Computed values

With isotropic Eliashberg theory in r²SCAN, we obtain for TiAl3-type Pd3Tl (space group I4/mmm) a superconducting critical temperature T_c (isotropic Migdal–Eliashberg, r2SCAN) of 0.0 K. With DFT (r2SCAN), we obtain for ordered Na0.5Li0.5NbO3 (space group Pc) a total (electronic + ionic) dielectric constant of 35.6. With vdW-DF-cx, we obtain for BiTaO4 (space group C2/c) a net magnetic moment μ of 0.00 μB per atom. With r²SCAN with independent particles and HSE06's gap, at 589 nm, we obtain for AgMgF5 (space group C2/c) a Δn at 589 nm (for hν < direct E_g) of 0.484 and a refractive index n at 589 nm (below the direct band gap) of 1.80. With r²SCAN+rVV10, we obtain for LiIn2SbO6 (space group Pmn21) a D_calc of 6.23 g/cc, a ΔE vs. competing phases of -10 meV/atom and an atomisation energy per atom of 4.60 eV atom⁻¹. With r²SCAN, of the electrons alone, at long wavelengths, we obtain for PbICl (space group Pnma) a Δn of 0.122 and an optical index n of 2.574. Calculations on Li2PdTe (space group F-43m) with r²SCAN+rVV10 yield a net magnetic moment μ of 0.00 μB per atom. With r²SCAN, of the electrons alone, at long wavelengths, we obtain for Sm3(BO3)S3 (space group P-1) a Δn of 0.068 and an optical index n of 2.330. Calculations on Ti3Si (space group Pm-3n) with DFT (r2SCAN) yield a volume of 15.6 A^3/atom. Calculations on LiZrPtAl (space group F-43m) with DFT (r2SCAN) yield a calculated VBM–CBM gap of 1.50 eV. Calculations on KBeB3O6 (space group R3) with DFT (r2SCAN) yield a ΔH_f of -2.61 eV atom⁻¹. Calculations on C2ON2 (space group Cmc21) with r²SCAN+rVV10 yield a volume of 11.1 A^3/atom. With DFT (r2SCAN), we obtain for LaBeO(BO3) (space group P21/c) a D_calc of 4.23 g/cc, a ΔE vs. competing phases of 89 meV/atom and an atomisation energy per atom of 6.76 eV atom⁻¹. Calculations on CuGa2Si2As5 (space group P1) with a calculation of effective masses (r²SCAN on HSE06's structure, without spin-orbit coupling) yield an avg. m_h* of 0.35 m0, a DOS effective mass of electrons m_de of 0.28 m0, an electron effective mass in the lightest direction of 0.16 m0, an effective electron mass m_n* in the direction of largest mass of 0.21 m0, an energy of the next band above the CBM at the same k-point, relative to the CBM of 0.80 eV and a hole density-of-states effective mass of 0.70 m0. With DFT-PBEsol, we obtain for InWO3 (space group Pm-3m) (wavelength: 633, thickness: 10) a CIELAB b* of 11, a C*_ab of 14, a solar absorptance α_s (flat surface) of 54 %, a visible light transmission (VLT) at 10 nm film thickness of 60 %, an energy width of the hyperbolic regime of 0.00 eV and a reflectance difference between polarizations at 633 nm of 0 points. With DFT (r2SCAN), we obtain for LiMg2Ga (space group I4/mmm) an energy width of the hyperbolic regime of 0.00 eV, a CIELAB lightness of 85 and a smallest principal plasma frequency ħω_p of 5.42 eV. Calculations on Tl4Ge3Te5 (space group P1) with r²SCAN+rVV10 yield a volume of 33.0 A^3/atom. With DFT (r2SCAN), we obtain for PmInTe2 (space group R-3m) a D_calc of 6.04 g/cc and a ΔE vs. competing phases of 20 meV/atom. With hybrid DFT (HSE06), we obtain for CuZn4PS3 (space group P3m1) a ΔH_f of -0.69 eV atom⁻¹. With r²SCAN+rVV10, we obtain for RbNaSnO3 (space group C2/c) a volume of 16.0 A^3/atom. With DFT (r2SCAN), we obtain for Sc3HgC (space group Pm-3m) an energy width of the hyperbolic regime of 0.00 eV, a C*_ab of 9, a CIELAB lightness of 74, an a* of -3, a CIELAB b* of -8 and a smallest principal plasma frequency ħω_p of 2.51 eV. Calculations on EuBN (space group Cmcm) with DFT (r2SCAN) yield a net magnetic moment μ of 0.00 μB per atom. Calculations on Rb3MoO3F3 (space group R3) with DFT (r2SCAN) yield a volume of 19.0 A^3/atom. Calculations on Li5NbSi2O9·H2O (space group P1) with DFT (r2SCAN) yield a volume of 9.4 A^3/atom.